DFT results

[DFT-r2SCAN] amorphous InGaZnO₄, O atom (bonded to 1 Ga and 3 Zn; 2.59 Å from the defect) at an O vacancy (charge +2; the missing O was bonded to 2 Ga and 1 Zn; nearest metals Ga at 1.6 Å, Zn at 1.9 Å, Zn at 2.5 Å, Ga at 2.8 Å and Zn at 3.1 Å) (remark: such values missed their lab check; a learned potential made the glass; includes a lasting rearrangement of the glass): ¹⁷O NMR quadrupolar coupling parameter C_Q = 1.89 MHz, electric field gradient asymmetry parameter = 0.46
[transition-state theory on HSE06-D3(BJ)//r2SCAN+rVV10] methylated amorphous SiO2 (a model of SiOCH), with 2.8 Si-CH3 and 1.4 OH per nm², bis(cyclopentadienyl)cobalt adsorbed on a full inhibitor layer of bis(dimethylamino)dimethylsilane (bound by SiMe2(NMe2)2 + H* → SiC4H12N* + C2H7N; 0.7 per nm²), 1.45 nm² cell (remark: not checked against measurements; one patch of a glass that a learned potential made; the slab may have a lower form; with estimated vibrations): activation energy for molecular desorption from the Arrhenius equation at 250 °C = 0.57 eV, log10[k_des,mol (s⁻¹)] at 150 °C = 9.4, log10[k_des,mol (s⁻¹)] at 250 °C = 10.7, log10[k_des,mol (s⁻¹)] at 350 °C = 11.6